| compound | space group | case | functional | remark | result |
|---|---|---|---|---|---|
| monoclinic HfO2 | P21/c | Mg on Hf's site, charge 0, C1 symmetry, local vibrational mode: the only one, mainly a stretch of O-O | r²SCAN | its lab check passed, but had no case like this; may lie within the host's longitudinal optical band | harmonic wavenumber shift Δν on substituting ¹⁸O for ¹⁶O at the defect's oxygen site -24.2 1/cm; change in harmonic vibrational wavenumber when one ¹⁶O located 1.49 Å from the defect's oxygen is replaced by ¹⁸O -23.3 1/cm |
| beta-silicon nitride | - | complex formed by a C substitutional on Si and a P substitutional on Si, charge -3, C1 symmetry, local vibrational mode: the 4th highest of 5 found about its light atoms, in a phonon gap | r²SCAN | its lab check passed, but had no case like this; the defect has a further local mode, which wasn't calculated; further local modes may be missing; may lie within the host's longitudinal optical band | harmonic isotope shift ν(¹³C) − ν(¹²C) for substitution of the defect C atom -3.2 1/cm; change in harmonic vibrational frequency upon ¹⁵N labeling of one ¹⁴N located 1.54 Å from the C of the defect -6.5 1/cm |
| wurtzite gallium nitride | No. 186 | interstitial N, charge +1, Cs symmetry, local vibrational mode: the 2nd highest of 2, in a phonon gap | r²SCAN | its lab check passed, but had no case like this | harmonic ¹⁴N → ¹⁵N isotope shift for the defect N atom -5.4 1/cm; harmonic mode shift Δν on ¹⁵N labelling of one ¹⁴N site 1.26 Å away from the defect N -5.2 1/cm |
| diamond cubic silicon | - | complex formed by substitutional Pd and H at an interstitial site, charge 0, C1 symmetry, local vibrational mode: the highest of 2, mainly a stretch of Pd-H | r²SCAN | - | H→D isotope shift of the defect's harmonic vibrational frequency -482.5 1/cm; harmonic frequency ratio r = ω(H)/ω(D) for deuterium substitution of the defect's hydrogen 1.408 |
| alpha-quartz silica | No. 154 | complex formed by a C substitutional on O and Li at an interstitial site, charge 0, C1 symmetry, local vibrational mode: the highest of 2 found about its light atoms, in a phonon gap | r²SCAN | its lab check passed, but had no case like this; further local modes may be missing | harmonic isotope shift ν(¹³C) − ν(¹²C) for substitution of the defect C atom -28.7 1/cm |
| 4H-SiC | P63mc | interstitial Si, 4H polytype, charge 0, Cs symmetry, local vibrational mode: the 2nd highest of 4 found about its light atoms, mainly a stretch of Si-Si, in a phonon gap | r²SCAN | its lab check passed, but had no case like this; further local modes may be missing | harmonic vibrational frequency shift on substituting ³⁰Si for the defect's ²⁸Si -3.2 1/cm; isotope shift of the harmonic wavenumber (³⁰Si in place of ²⁸Si at a Si 2.14 Å from the defect's Si) -5.1 cm-1 |
| monoclinic zirconium dioxide | - | complex formed by a C substitutional on O and a C substitutional on O, charge +4, at a 3-fold site of O, C1 symmetry, local vibrational mode: the highest of 3, shared by the defect's C and C | r²SCAN | its lab check passed, but had no case like this | Δω_harm (¹²C→¹³C at both defect C atoms) -60.4 1/cm |
| molybdenite (molybdenum disulphide) | No. 194 | complex formed by a Cl substitutional on S and H at an interstitial site, 2H polytype, at the measured lattice, charge 0, Cs symmetry, local vibrational mode: the highest of 5, mainly a stretch of Mo-H | r²SCAN | - | H→D isotope shift of the defect's harmonic vibrational frequency -617.6 1/cm; harmonic frequency ratio r = ω(H)/ω(D) for deuterium substitution of the defect's hydrogen 1.407 |
| InGaZnO4 | P2/m | N on O's site next to Si on Ga's site, Ga and Zn ordered in rows, charge 0, C1 symmetry, local vibrational mode: the 3rd highest of 4, mainly a stretch of O-Si | r²SCAN | its lab check passed, but had no case like this | harmonic vibrational frequency shift on substituting ³⁰Si for the defect's ²⁸Si -4.5 1/cm; harmonic ¹⁴N → ¹⁵N isotope shift for the defect N atom -0.9 1/cm; ¹⁶O → ¹⁸O isotope shift of the harmonic frequency for an O atom 1.69 Å from the defect Si atom -34.8 1/cm |
| 2H-aluminum nitride | - | interstitial N, charge +1, Cs symmetry, local vibrational mode: the only one, mainly a stretch of N-N | r²SCAN | - | harmonic ¹⁴N → ¹⁵N isotope shift for the defect N atom -25.7 1/cm; harmonic mode shift Δν on ¹⁵N labelling of one ¹⁴N site 1.27 Å away from the defect N -24.3 1/cm |
| zinc-blende gallium arsenide | - | complex formed by a Si substitutional on As and H at an interstitial site, charge 0, nearly C3v symmetry, local vibrational mode: the 3rd highest of 6, mainly a stretch of Ga-Si | r²SCAN | - | H→D isotope shift of the defect's harmonic vibrational frequency -1.5 1/cm; harmonic frequency ratio r = ω(H)/ω(D) for deuterium substitution of the defect's hydrogen 1.004; harmonic vibrational frequency shift on substituting ³⁰Si for the defect's ²⁸Si -10.7 1/cm |
| alpha-aluminum oxide | No. 167 | complex formed by a C substitutional on Al and a N substitutional on O, charge 0, C1 symmetry, local vibrational mode: the 2nd highest of 3 | r²SCAN | its lab check passed, but had no case like this | harmonic ¹⁴N → ¹⁵N isotope shift for the defect N atom -1.6 1/cm; harmonic isotope shift ν(¹³C) − ν(¹²C) for substitution of the defect C atom -32.4 1/cm |